Q: What does r²SCAN+U give for KCuO2 (Pnma)?
A: The weighted surface energy of the Wulff shape is 0.23 J/m2, the dominant facet family's share of the equilibrium crystal shape (ECS) area is 64 %, the equilibrium morphology flatness is 3.06, the elongation of the crystal's equilibrium form is 3.75, the particle sphericity from the Wulff construction is 0.55 and the nanoparticle formation energy (size 5 nm) is -1.063 eV/atom.

Task: estimate the r²SCAN+rVV10 result for Th5Sn2As4N4 (R-3m, rhombohedral).
Answer: weighted surface energy of the Wulff shape 0.58 J/m2, dominant facet family's share of the equilibrium crystal shape (ECS) area 56 %, equilibrium morphology flatness 2.65, elongation of the crystal's equilibrium form 1, particle sphericity from the Wulff construction 0.73 and nanoparticle formation energy (size 5 nm) -1.382 eV/atom

Task: estimate the DFT-PBEsol result for SrY3Si4 (Pmmn, orthorhombic).
Answer: weighted surface energy of the Wulff shape 0.69 J/m2, dominant facet family's share of the equilibrium crystal shape (ECS) area 56 %, equilibrium morphology flatness 2.54, elongation of the crystal's equilibrium form 1.25, particle sphericity from the Wulff construction 0.75 and nanoparticle formation energy (size 5 nm) -0.654 eV/atom

Task: estimate the DFT (r2SCAN) result for Ca5In2Te6 (R-3m).
Answer: weighted surface energy of the Wulff shape 0.19 J/m2, dominant facet family's share of the equilibrium crystal shape (ECS) area 57 %, equilibrium morphology flatness 3.2, elongation of the crystal's equilibrium form 1, particle sphericity from the Wulff construction 0.69 and nanoparticle formation energy (size 5 nm) -1.448 eV/atom

Task: estimate the DFT (r2SCAN) result for LaZrN2 (R-3m, rhombohedral).
Answer: weighted surface energy of the Wulff shape 1.06 J/m2, dominant facet family's share of the equilibrium crystal shape (ECS) area 97 %, equilibrium morphology flatness 1, elongation of the crystal's equilibrium form 1.05, particle sphericity from the Wulff construction 0.82 and nanoparticle formation energy (size 5 nm) -1.617 eV/atom

Q: What does r²SCAN+rVV10 give for ZnSi5P (P-3m1)?
A: The weighted surface energy of the Wulff shape is 0.71 J/m2, the dominant facet family's share of the equilibrium crystal shape (ECS) area is 68 %, the equilibrium morphology flatness is 3.82, the elongation of the crystal's equilibrium form is 1, the particle sphericity from the Wulff construction is 0.68 and the nanoparticle formation energy (size 5 nm) is 0.082 eV/atom.

Q: What does DFT (r2SCAN) give for Co3CuAl4 (Im-3m, cubic)?
A: The weighted surface energy of the Wulff shape is 1.96 J/m2, the equilibrium morphology flatness is 1, the elongation of the crystal's equilibrium form is 1 and the nanoparticle formation energy (size 5 nm) is -0.256 eV/atom.

Q: What does r²SCAN+rVV10 give for KLa4Ti12Bi18 (Cmmm, orthorhombic)?
A: The weighted surface energy of the Wulff shape is 0.51 J/m2, the dominant facet family's share of the equilibrium crystal shape (ECS) area is 65 %, the equilibrium morphology flatness is 3.59, the elongation of the crystal's equilibrium form is 1.03, the particle sphericity from the Wulff construction is 0.70 and the nanoparticle formation energy (size 5 nm) is -0.408 eV/atom.

Task: estimate the DFT (r2SCAN) result for Hf6OsTe2 (P-62m, hexagonal).
Answer: weighted surface energy of the Wulff shape 1.34 J/m2, dominant facet family's share of the equilibrium crystal shape (ECS) area 54 %, equilibrium morphology flatness 1, elongation of the crystal's equilibrium form 1.42, particle sphericity from the Wulff construction 0.93 and nanoparticle formation energy (size 5 nm) -0.269 eV/atom

Task: estimate the DFT (r2SCAN) result for PtAg2 (P63/mmc) (face: (0 0 1)).
Answer: weighted surface energy of the Wulff shape 1.18 J/m2, dominant facet family's share of the equilibrium crystal shape (ECS) area 24 %, equilibrium morphology flatness 1, elongation of the crystal's equilibrium form 1.01, particle sphericity from the Wulff construction 0.93 and nanoparticle formation energy (size 5 nm) 0.103 eV/atom

Task: estimate the DFT-PBEsol result for Zr2NbN3 (P-3m1).
Answer: weighted surface energy of the Wulff shape 1.50 J/m2, dominant facet family's share of the equilibrium crystal shape (ECS) area 100 %, equilibrium morphology flatness 1, elongation of the crystal's equilibrium form 1, particle sphericity from the Wulff construction 0.81 and nanoparticle formation energy (size 5 nm) -1.523 eV/atom

Q: What does r²SCAN+rVV10 give for Cs12Br13 (P2/m)?
A: The weighted surface energy of the Wulff shape is 0.17 J/m2, the dominant facet family's share of the equilibrium crystal shape (ECS) area is 50 %, the equilibrium morphology flatness is 2.14, the elongation of the crystal's equilibrium form is 1.04, the particle sphericity from the Wulff construction is 0.82 and the nanoparticle formation energy (size 5 nm) is -1.898 eV/atom.